DFT results

Formula, Symmetry, System, Theory, Remark, Result
Cs4Pb4I3Cl9, Pm, -, HSE06 hybrid DFT, -, calculated smallest direct gap 3.572 eV; hole mass (harmonic mean over directions) 1.660 m_e
Co2ZrMg, Fm-3m, -, r2SCAN meta-GGA, -, elastic constant C44 86.55 GPa; Poisson's ratio (Hill average) 0.258; longitudinal speed of sound in a polycrystal 6.139 km/s; transverse speed of sound in a polycrystal 3.506 km/s; elastic Debye temperature 477.4 K
W2ZrNbC4, P2/m, -, DFT (PBEsol), -, density of states within about 0.4 eV of the Fermi level 0.349 states/eV per atom
hcp Ru, -, under +3.38% shear between [1-100] and [0001], EAM (force field), -, energy relative to the unstrained cell 9.673 meV/atom; shear stress 6.814 GPa
Ga2AuRh4Fe, P4/mmm, under biaxial strain of +1.5% in the (001) plane, DFT (PBEsol), -, lattice constant a 4.117 Å; lattice constant c 6.542 Å; density 12.04 g/cm³; mean distance to the nearest neighbour 2.593 Å; shortest distance from Au to its first shell of neighbours 2.706 Å; longest distance from Au to its first shell of neighbours 2.911 Å
Cd3Ti5, Cmmm, -, DFT (PBEsol), without LO-TO splitting, highest zone-center phonon frequency 245 cm-1
CuCoIrNb, F-43m, -, DFT (PBEsol), -, density of states within about 0.2 eV of the Fermi level 0.356 states/eV per atom; mean Fermi velocity 3.181 10⁵ m/s
Cs2ZnI4, P21/m, -, DFT (PBEsol), -, formation energy -1.3 eV/atom
PbZr2P, P63/mmc, under biaxial strain of -1.5% in the (10-10) plane, DFT-LDA, "doubtful: the average over energy may be far from the value at the Fermi level itself, and can even change the other way", density of states within about 0.2 eV of the Fermi level 0.730 states/eV per atom
SnAlZr6C2, Fm-3m, -, DFT (PBEsol), -, bulk modulus 146 GPa
RuTa2, C2/m, -, PBEsol+DMFT, -, largest lasting moment of a d shell in the paramagnet 0.093 μB; largest instantaneous moment of a d shell 1.522 μB; mass enhancement of the quasiparticles 1.062
Al3InBN5, Cm, -, v2-sregTM, doubtful, hole mass (harmonic mean over directions) 1.051 m_e
Al2Cu4Ir, R-3m, -, SevenNet-0 (machine-learned potential), -, bulk modulus 101 GPa
Sc2SbBi, R-3m, -, DFT (PBEsol), -, elastic Debye temperature 251.4 K
InCoFe, P63/mmc, -, DFT-LDA, doubtful: it includes the strain energy of another functional's geometry, formation energy 0.2 eV/atom
ZrS2I2, P-1, "under biaxial strain of +1.5% in the (001) plane, other dimensions fixed", DFT-LDA, -, calculated smallest direct gap 1.170 eV